Computed values

PBE gives the (112̄0) ordered In₀.₅Ga₀.₅As surface (P3m1) (thickness t = 6.3 Å) a VBM depth below vacuum of 5.22 eV. HSE06@PBE predicts that a (0 0 1) slab of stishovite (silica) (thickness t = 4.0 Å) has a VBM depth below vacuum of 8.32 eV. When SiO2 (amorphous) is measured, the ionisation energy is 9.4 eV. PBE predicts that the (1 0 0) perovskite barium zirconium sulfide surface (Pnma) (thickness t = 10.8 Å) has a VBM depth below vacuum of 5.76 eV. r2SCAN gives the (112̄0) ordered Ga₀.₇₅Al₀.₂₅As surface (R3m) (thickness t = 4.0 Å) a VBM depth below vacuum of 5.55 eV. PBEsol predicts that a film, in (110) orientation, of mercury sulfide (HgS) (~12 Å thick, outermost S replaced by Se) has a VBM depth below vacuum of 5.25 eV. r2SCAN+D3(BJ) gives a 2D sheet of CaCdCl₄ (C2/m) (layer count 2) a VBM depth below vacuum of 8.42 eV. r2SCAN predicts that a (0 1 0) slab of zinc silicate (Zn₂SiO₄) (Pbam) (thickness t = 9.4 Å) has a VBM depth below vacuum of 5.79 eV. SCAN predicts that the (0001) surface of SiSn (P-6m2) (13.9 Å film, hydrogen-capped) has a VBM depth below vacuum of 4.54 eV. PBE gives the (001) surface of HfZrO4 (P21/c) (10.7 Å film) a VBM depth below vacuum of 6.55 eV. HSE06@PBE predicts that the (110) surface of Na2Te (Fm-3m) (10.4 Å film) has a VBM depth below vacuum of 5.19 eV. LDA predicts that a sheet of 3R-MoSSe (R3m) (3 layers) (remark: doubtful) has a VBM depth below vacuum of 5.80 eV. PBEsol gives the (112̄0) GaAlPAs surface (P3m1) (thickness t = 9.8 Å) a VBM depth below vacuum of 5.34 eV. r2SCAN+rVV10 gives the (110) surface of thortveitite-type Mg2As2O7 (C2/m) (15.3 Å film) a VBM depth below vacuum of 7.99 eV. PBE0@PBE predicts that a 2D sheet of tungsten sulfoselenide (WSeS) (C2/m) (1-layer-thick film) has a VBM depth below vacuum of 5.92 eV. PBEsol gives the (1 0 0) Sn₂CGe surface (Pmn2₁) (thickness t = 3.9 Å) a VBM depth below vacuum of 4.66 eV. HSE06 gives the (1 1 0) tetragonal germanium disulfide surface (I4̄2d) (thickness t = 7.9 Å) a VBM depth below vacuum of 7.36 eV. vdW-DF-C09 gives the (0 1 0) Li₃Al₂GaO₆ surface (C2/m) (thickness t = 12.8 Å) a VBM depth below vacuum of 6.07 eV. LDA predicts that a sheet of rhombohedral SbI3 (R-3) (1 layer) has a VBM depth below vacuum of 6.10 eV. BLYP gives the (101̄0) ordered Sn₀.₂₅Si₀.₂₅Ge₀.₅ surface (P6₃mc) (7.1 Å film with H-terminated surfaces) a VBM depth below vacuum of 4.26 eV. vdW-DF2 predicts that a 2D sheet of ordered Hf₀.₅Zr₀.₅S₂ (C2/m) (1-layer-thick film) has a VBM depth below vacuum of 6.60 eV. r2SCAN gives the (1 0 0) ordered AlP₀.₆As₀.₄ surface (Imm2) (thickness t = 7.9 Å) a VBM depth below vacuum of 5.89 eV. PBE+D3(BJ) gives a 2D sheet of In₂AlGaSe₄ (remark: doubtful) a VBM depth below vacuum of 5.89 eV. PBE gives the (1 1 0) Be₃ZnO₄ surface (Amm2) (thickness t = 3.9 Å) a VBM depth below vacuum of 6.76 eV. PBE+D3 predicts that the (0001) phenacite-type germanium nitride surface (thickness t = 7.8 Å) has a VBM depth below vacuum of 5.75 eV. PBEsol gives the (1 0 0) ordered Ge₀.₅Si₀.₅O₂ surface (P4̄2₁m) (thickness t = 6.5 Å) a VBM depth below vacuum of 8.52 eV. PBEsol predicts that the (010) surface of MgSnO2 (P21/m) (7.0 Å film) has a VBM depth below vacuum of 4.63 eV. PBE gives the (112̄0) LaAlH₆ surface (R3̄m) (thickness t = 12.9 Å) a VBM depth below vacuum of 5.39 eV. r2SCAN+rVV10 predicts that the (101̄0) Hg₃Zn₂CdS₃Se₃ surface (P31m) (thickness t = 12.4 Å) has a VBM depth below vacuum of 5.94 eV. r2SCAN predicts that a 2D sheet of ordered Sn₀.₅Ge₀.₅O₂ has a VBM depth below vacuum of 8.83 eV. LDA predicts that the (112̄0) CuPt-type In₀.₅Ga₀.₅P surface (thickness t = 4.0 Å) has a VBM depth below vacuum of 5.09 eV. HSE06@PBE predicts that the (0 1 0) monoclinic gallium(III) sulfide surface (Cc) (thickness t = 9.6 Å) has a VBM depth below vacuum of 6.90 eV. PBE gives the (112̄0) Ga₂NAs surface (R3m) (thickness t = 7.1 Å) a VBM depth below vacuum of 4.91 eV.